crystal; system; functional; Ir-O distance (bond that the reaction breaks) [Å]; Ir-O Mayer bond order (bond that the reaction breaks); Si-N distance (bond that the reaction breaks) [Å]; Si-N Mayer bond order (bond that the reaction breaks); Ir-N distance (bond that the reaction forms) [Å]; Ir-N Mayer bond order (bond that the reaction forms)
product complex of the gas-phase ligand exchange Ir(hfac)(CO)2 + SiH3N(CH3)2 → Ir(N(CH3)2)(CO)2 + SiH3OC(CF3)(CHC(CF3)(O)); "singlet; hfac: hexafluoroacetylacetonate"; ωB97X-D3(BJ); 3.22; 0.00; 1.86; 0.84; 2.11; 0.45